DFT results

With r2SCAN + Landauer transport, we obtain for the asymmetric 46.4° grain boundary (12 -11 5)/(16 -3 -5) (Σ29) in CsCl-type RhAl (remark: this method missed its lab check on pure metals' clean boundaries; a form of nearly equal energy has another resistance) an area-specific resistance of 4.53 fΩ m², a mean electron reflection probability for incidence from the (12 -11 5) grain of 65.2 %, a mean electron reflection probability for incidence from the (16 -3 -5) grain of 67.4 % and a Landauer conductance divided by cross-sectional area of 0.1464 ×10¹⁵ S/m².
With r2SCAN + Landauer transport, we obtain for the (20-23)[1-210] symmetric tilt grain boundary in hcp Zr (remark: this method missed its lab check) an area-specific resistance of 2.50 fΩ m², a mean electron reflection probability of 56.9 % and a Landauer conductance divided by cross-sectional area of 0.2278 ×10¹⁵ S/m².
Calculations on the CsCl-type NiAl(110)/3.4 N atoms per nm²/CsCl-type NiAl(110) junction (listed from the bottom up, close-packed rows parallel) with PBEsol + Landauer transport (remark: the same calculation in r2SCAN missed its lab check on sharp joins of pure metals; an idealized interface) yield an area-specific resistance of 0.667 fΩ m², a mean electron reflection probability of 40.8 % and a Landauer conductance divided by cross-sectional area of 0.6109 ×10¹⁵ S/m².
With PBEsol + SOC + Landauer transport, we obtain for the asymmetric 26.5° grain boundary (7 -12 4)/(-13 -6 2) (Σ19) in fcc Ir (remark: the same calculation in r2SCAN missed its lab check) an area-specific resistance of 0.630 fΩ m², a mean electron reflection probability for incidence from the (7 -12 4) grain of 54.6 %, a mean electron reflection probability for incidence from the (-13 -6 2) grain of 55.3 % and a Landauer conductance divided by cross-sectional area of 0.8720 ×10¹⁵ S/m².
With PBEsol + Landauer transport, we obtain for the Σ5 (210)[001] symmetric tilt grain boundary in bcc Mo (remark: the same calculation in r2SCAN missed its lab check) an area-specific resistance of 0.909 fΩ m², a mean electron reflection probability of 53.3 % and a Landauer conductance divided by cross-sectional area of 0.5857 ×10¹⁵ S/m².
Calculations on the MnP-type NiSi(010) / 4 atomic planes of rock-salt TiN(001) / MnP-type NiSi(010) junction (listed from the bottom up, matched at 5:16:5 surface cells, strained by up to 3%, each crystal's close-packed rows turned from the last one's by 3° then 3°) with LAK + Landauer transport (remark: the same calculation in r2SCAN missed its lab check on sharp joins of pure metals; an idealized interface; a lower structure may exist) yield an area-specific resistance of 4.03 fΩ m², a mean electron reflection probability of 69.4 % and a Landauer conductance divided by cross-sectional area of 0.1720 ×10¹⁵ S/m².
With r2SCAN + Landauer transport, we obtain for the Σ5 (210)[001] symmetric tilt grain boundary in θ-CuAl2 (remark: this method missed its lab check on pure metals' clean boundaries; may include another fault beside the boundary) an area-specific resistance of 0.615 fΩ m², a mean electron reflection probability of 36.0 % and a Landauer conductance divided by cross-sectional area of 0.5857 ×10¹⁵ S/m².
With LAK + Landauer transport, we obtain for the Σ99 (771)[1-10] symmetric tilt grain boundary in fcc Ag (remark: the same calculation in r2SCAN missed its lab check; a lower structure may exist; may depend on the cell's size; the boundary changed form in its last relaxation) an area-specific resistance of 0.157 fΩ m², a mean electron reflection probability of 12.5 % and a Landauer conductance divided by cross-sectional area of 0.7935 ×10¹⁵ S/m².
With r2SCAN + Landauer transport, we obtain for the Σ5 (001) twist grain boundary in rock-salt TaC (remark: this method missed its lab check on pure metals' clean boundaries; may not be converged) an area-specific resistance of 2.26 fΩ m², a mean electron reflection probability of 68.1 % and a Landauer conductance divided by cross-sectional area of 0.3008 ×10¹⁵ S/m².
Calculations on the Σ27 (115)[1-10] symmetric tilt grain boundary in fcc Cu with PBEsol + Landauer transport (remark: the same calculation in r2SCAN missed its lab check; may depend on the cell's size; the boundary changed form in its last relaxation) yield an area-specific resistance of 0.122 fΩ m², a mean electron reflection probability of 12.1 % and a Landauer conductance divided by cross-sectional area of 0.9956 ×10¹⁵ S/m².
With PBEsol + SOC + Landauer transport, we obtain for the (0001)-oriented HCP Re/HCP Ru heterostructure (listed from the bottom up, strained by up to 1%, close-packed rows parallel) (remark: the same calculation in r2SCAN missed its lab check; an idealized interface; may not be converged) an area-specific resistance of 0.698 fΩ m², an average probability that an electron coming from the lower Re is reflected of 38.7 %, a mean electron reflection probability for incidence from the upper Ru of 57.5 % and a Landauer conductance divided by cross-sectional area of 0.6891 ×10¹⁵ S/m².
With r2SCAN + Landauer transport, we obtain for the asymmetric 48.9° grain boundary (1 -4 0)/(-10 -2 7) (Σ51) in CsCl-type OsAl (remark: this method missed its lab check on pure metals' clean boundaries; a lower structure may exist) an area-specific resistance of 1.81 fΩ m², a mean electron reflection probability for incidence from the (1 -4 0) grain of 69.7 %, a mean electron reflection probability for incidence from the (-10 -2 7) grain of 71.3 % and a Landauer conductance divided by cross-sectional area of 0.3904 ×10¹⁵ S/m².
With PBEsol + SOC + Landauer transport, we obtain for the asymmetric 61.9° grain boundary (1 -5 5)/(-7 -1 1) (Σ17) in CsCl-type IrAl (remark: the same calculation in r2SCAN missed its lab check on pure metals' clean boundaries; may not be converged) an area-specific resistance of 9.08 fΩ m², a mean electron reflection probability for incidence from the (1 -5 5) grain of 73.4 %, a mean electron reflection probability for incidence from the (-7 -1 1) grain of 74.7 % and a Landauer conductance divided by cross-sectional area of 0.08156 ×10¹⁵ S/m².
With PBEsol + Landauer transport, we obtain for the (10-16)[1-210] symmetric tilt grain boundary in hcp Os (remark: the same calculation in r2SCAN missed its lab check) an area-specific resistance of 0.963 fΩ m², a mean electron reflection probability of 58.8 % and a Landauer conductance divided by cross-sectional area of 0.6105 ×10¹⁵ S/m².
Calculations on the bcc Mo(110) / 4 atomic planes of fcc Ir(111) / bcc Mo(110) junction (listed from the bottom up, matched at 14:15:14 surface cells, strained by up to 1.5%, each crystal's close-packed rows turned from the last one's by 11° then 11°) with PBEsol + Landauer transport (remark: the same calculation in r2SCAN missed its lab check on sharp joins of pure metals; an idealized interface) yield an area-specific resistance of 1.58 fΩ m², a mean electron reflection probability of 65.5 % and a Landauer conductance divided by cross-sectional area of 0.4160 ×10¹⁵ S/m².
With PBEsol + SOC + Landauer transport, we obtain for the Σ51 (117)[1-10] symmetric tilt grain boundary in rock-salt HfN (remark: the same calculation in r2SCAN missed its lab check on pure metals' clean boundaries) an area-specific resistance of 2.60 fΩ m², a mean electron reflection probability of 73.3 % and a Landauer conductance divided by cross-sectional area of 0.2814 ×10¹⁵ S/m².
With r2SCAN + Landauer transport, we obtain for the MnP-type NiSi(010) / 4 atomic planes of bcc Mo(110) / MnP-type NiSi(010) junction (listed from the bottom up, matched at 3:13:3 surface cells, strained by up to 3.3%, each crystal's close-packed rows turned from the last one's by 1° then 1°) (remark: this method missed its lab check on sharp joins of pure metals; an idealized interface; a lower structure may exist) an area-specific resistance of 2.83 fΩ m², a mean electron reflection probability of 62.2 % and a Landauer conductance divided by cross-sectional area of 0.2200 ×10¹⁵ S/m².
Calculations on an fcc Rh bicrystal boundary of asymmetric tilt type, 38.2° about [111], plane pair (0 1 -1)/(-5 8 -3) with LAK + Landauer transport (remark: the same calculation in r2SCAN missed its lab check; a form of nearly equal energy has another resistance) yield an area-specific resistance of 0.482 fΩ m², a mean electron reflection probability for incidence from the (0 1 -1) grain of 53.1 %, a mean electron reflection probability for incidence from the (-5 8 -3) grain of 52.8 % and a Landauer conductance divided by cross-sectional area of 1.099 ×10¹⁵ S/m².
With LAK + Landauer transport, we obtain for the bcc Mo(110) / AlAu2-terminated P21/m AuAl(101) junction (listed from the bottom up, matched at 13:3 surface cells, strained by up to 1.7%, each crystal's close-packed rows turned from the last one's by 6°) (remark: the same calculation in r2SCAN missed its lab check on sharp joins of pure metals; an idealized interface; a lower structure may exist) an area-specific resistance of 2.44 fΩ m², an average probability that an electron coming from the lower Mo is reflected of 75.6 %, an average electron reflection probability on incidence from the upper AuAl of 56.1 % and a Landauer conductance divided by cross-sectional area of 0.2696 ×10¹⁵ S/m².
With r2SCAN + Landauer transport, we obtain for the Mo2N (fcc metal with ordered N in half of its octahedral holes)(001) / fcc Ir(111) junction (listed from the bottom up, matched at 6:17 surface cells, strained by up to 1.6%, each crystal's close-packed rows turned from the last one's by 4°) (remark: this method missed its lab check on sharp joins of pure metals; an idealized interface; may not be converged; it has moments that may be an artifact; a lower structure may exist) an area-specific resistance of 2.36 fΩ m², an avg. electron reflectance as seen from the bottom Mo2N side of 57.7 %, a mean electron reflection probability for incidence from the upper Ir of 84.2 % and a Landauer conductance divided by cross-sectional area of 0.3005 ×10¹⁵ S/m².
With LAK + Landauer transport, we obtain for bcc-W(110)/TiN/bcc-W(110) with a roughly 10 Å melt-quenched TiN layer (the lowest in energy of 3 small samples, listed from the bottom up, close-packed rows parallel) (remark: the same calculation in r2SCAN missed its lab check on sharp joins of pure metals; a learned potential made the glass; the film is partly ordered) an area-specific resistance of 4.33 fΩ m², a mean electron reflection probability of 75.2 % and a Landauer conductance divided by cross-sectional area of 0.1736 ×10¹⁵ S/m².
With PBEsol + Landauer transport, we obtain for the Cu(111)/Ru(0001) interface (fcc/hcp) (the lowest in energy of 3 small samples, listed from the bottom up, matched at 13:12 surface cells, strained by up to 1.4%, each crystal's close-packed rows turned from the last one's by 16°, with about 25% of the atoms exchanged at random between the two interfacial planes) (remark: the same calculation in r2SCAN missed its lab check on sharp joins of pure metals; the mixing is imposed, and needn't be stable) an area-specific resistance of 0.808 fΩ m², an average probability that an electron coming from the lower Cu is reflected of 41.8 %, a mean electron reflection probability for incidence from the upper Ru of 62.4 % and a Landauer conductance divided by cross-sectional area of 0.6454 ×10¹⁵ S/m².
With r2SCAN + Landauer transport, we obtain for the (211) twin in C54-type TiSi2 (with a the shortest axis and c the longest) (remark: this method missed its lab check on pure metals' clean boundaries) an area-specific resistance of 2.38 fΩ m², a mean electron reflection probability of 61.0 % and a Landauer conductance divided by cross-sectional area of 0.2560 ×10¹⁵ S/m².
Calculations on the C11b MoSi2(110) / about 5 Å of melt-quenched TaN / C11b MoSi2(110) junction (the lowest in energy of 3 small samples, listed from the bottom up, close-packed rows parallel) with r2SCAN + Landauer transport (remark: this method missed its lab check on sharp joins of pure metals; a learned potential made the glass; sensitive to the cell, as the crystal has few channels) yield an area-specific resistance of 25.2 fΩ m², a mean electron reflection probability of 74.2 % and a Landauer conductance divided by cross-sectional area of 0.02946 ×10¹⁵ S/m².